Computed values

crystal; space group; case; theory; ²⁷Al nuclear quadrupole coupling constant (NQCC) [MHz]; integrated spin magnetization in the atom's Voronoi volume [electrons]
alpha-Al₂O₃; R3̄c; Fe_Al center, charge -2, spin 3/2, about C3 symmetry, nucleus: Al with 6 O at 1.80 to 2.09 Å, 2.76 Å from the atom with the most spin, mean of 3 alike; DD-PBE0 on HSE06 geometries; -3.25; -0.001